Ti4AuIn3 intermetallic in P4/mmm, Sn-on-In substitution (site 2 of 2), 1 out of 12; PBEsol; DOS within ~0.4 eV of EF 0.926 states/eV per atom
calcium lanthanum tin nitride (CaLa2SnN) in P2/m; r²SCAN+rVV10; DOS within ~0.4 eV of EF 0.451 states/eV per atom